crystal & symmetry & functional & electron effective mass [m0] \\
\hline
ordered Hf$_{0.5}$Zr$_{0.5}$Se$_{0.5}$S$_{2.5}$ & Pm & r2SCAN+rVV10 & 0.27 \\
RbGeBr$_3$ & R3m & r2SCAN+rVV10 & 0.29 \\
Bi2OS2 & P4/nmm & r2SCAN+rVV10 & 0.25 \\
AgScSe$_2$ & P$\bar{4}$2$_1$m & r2SCAN & 1.18 \\
AcGaO$_3$ & R$\bar{3}$c & r2SCAN & 0.34 \\
NaSrP & P-62m & r2SCAN & 0.35 \\
half-Heusler YNiBi & - & r2SCAN+rVV10 & 0.62 \\
SnMoO4 & I41/a & r2SCAN & 0.97 \\
Ca$_6$SiN$_2$Se & P4/mmm & r2SCAN & 0.38 \\
YGaS$_2$ & R$\bar{3}$m & r2SCAN & 0.71 \\
Sr2ZnN2 & I4/mmm & r2SCAN+rVV10 & 0.44 \\
InGaPS & P-3m1 & r2SCAN+rVV10 & 0.15 \\